Computed values

Fe2IrGe (space group F-43m, no. 216) | r²SCAN | local magnetic moment on Ir: 0.35 μ_B | local magnetic moment on Ge: -0.03 μ_B
MgSc2NbN4 (space group P2/m, no. 10) | r²SCAN | colour parameter L*: 52 | CIELAB a*: -3 | CIELAB yellow-blue coordinate b*: -15 | chroma C*: 15